Computed values

crystal; symmetry; functional; result
Pa4Li3KS12; No. 204; r2SCAN; calculated band gap 2.0 eV
Ba3GeP4; No. 62; HSE06; calculated band gap 1.1 eV
AlTi3O; No. 63; r2SCAN; "unscreened Drude plasma energy 3.07 eV; lowest bare plasma energy over all polarisations 2.12 eV; lowest-energy plasmon 16.58 eV; solar-weighted absorptance of an optically thick sample 45 %; fraction of daylight transmitted by a 10-nm-thick film 23 %; hyperbolic bandwidth 0.00 eV"
MoTi2C3; No. 62; r2SCAN; "450 nm reflectance 46 %; 550 nm reflectance 41 %; 633 nm reflectance 41 %; 650 nm reflectance 41 %"
KAcTe2; P63/mmc; HSE06; calculated band gap 2.4 eV
Fe2CrTi3P6O24; No. 1; r2SCAN+U; "elastic stiffness C11 197 GPa; elastic stiffness C12 114 GPa; elastic stiffness C13 111 GPa; elastic stiffness C22 208 GPa; elastic stiffness C23 108 GPa; elastic stiffness C33 222 GPa"
InErSrBr6; No. 163; r2SCAN+rVV10; "density-of-states mass of conduction electrons 2.5 m0; effective density of states in the conduction band at 300 K 9.9e+19 cm^-3; energy separation between the two lowest conduction bands 0.07 eV; m_h* 0.76 m0; m_h* (DOS) 0.72 m0; effective DOS N_v (T = 300 K) 1.5e+19 cm^-3"
Am2YO6; No. 71; r2SCAN; m(Am) 4.58 μ_B
LiTlPbCl6; P-31c; r2SCAN+rVV10; CBM effective mass 1.90 m0
MoAlIn2O6; No. 146; r2SCAN+U shifted to the HSE06 gap; "n_∞ 2.10; electronic contribution to the dielectric constant 4.42; 589 nm refractive index 2.18; Δn (long-wavelength limit) 0.058; birefringence at 589 nm 0.073; threshold energy for direct absorption of 1 per micrometer 2.84 eV"
AgSbH2Cl8; C2/m; r2SCAN+rVV10; B_0 13 GPa
C15H15F3O; No. 4; r2SCAN+rVV10; "m*_h,∥c 9.3 m0; effective hole mass parallel to b 12 m0"
AlGaZnTi; No. 47; r2SCAN; "mean Bader charge on titanium atoms 1.08 e; mean Bader charge on zinc atoms -0.61 e; mean Bader charge on gallium atoms -0.89 e; mean Bader charge on aluminum atoms 0.42 e"
C10H28Cl4N4O4; P-1; r2SCAN+rVV10 shifted to the HSE06 gap; "threshold energy for direct absorption of 1 per micrometer 7.16 eV; calculated optical absorption onset relative to E_g 0.15 eV; threshold energy for direct absorption of 10 per micrometer 7.39 eV; α_dir(589 nm) 0.00 per μm; ideal solar cell efficiency for a 0.5 μm thick absorber with direct absorption only 0.0 %"
LaRhTeO6; P-31c; GW (G₀W₀@r2SCAN); calculated band gap 4.0 eV
C20H24Br2N8O6S2; No. 2; r2SCAN+rVV10 shifted to the HSE06 gap; "threshold energy for direct absorption of 1 per micrometer 3.27 eV; calculated optical absorption onset relative to E_g 0.08 eV; threshold energy for direct absorption of 10 per micrometer 3.65 eV; α_dir(589 nm) 0.00 per μm; ideal solar cell efficiency for a 0.5 μm thick absorber with direct absorption only 1.3 %"
AlZn5Ni6; No. 10; r2SCAN; "real dielectric function ε_1(633 nm) -8.8; absorptive part ε_2 of the complex permittivity for 633 nm light 14"
NaYZnCl6; P-31c; HSE06; "calculated minimum direct band gap 5.95 eV; calculated E_g (with SOC) 5.93 eV"
Cu7SrF12; No. 204; r2SCAN; formation energy per atom -1.9 eV atom⁻¹
La2CuAu3; Pmm2; r2SCAN; maximum ρλ over the transport axes 17.7 ×10⁻¹⁶ Ω m²
ZrNiRhGa; I-4m2; r2SCAN; "abs(C_Q) for Ga 9.32 MHz; highest NQR transition frequency for Ga 4.66 MHz"
Sn4Ga; No. 12; r2SCAN; density of states at the Fermi level with spin-orbit coupling 0.48 per eV per atom
ThCrBa2Te7; No. 62; r2SCAN+rVV10; "mean Bader charge on barium atoms 1.43 e; mean Bader charge on chromium atoms 1.02 e; mean Bader charge on thorium atoms 1.99 e; mean Bader charge on tellurium atoms -0.84 e"
SrPd3Sn2; P6/mmm; r2SCAN; maximum ρλ over the transport axes 21.6 ×10⁻¹⁶ Ω m²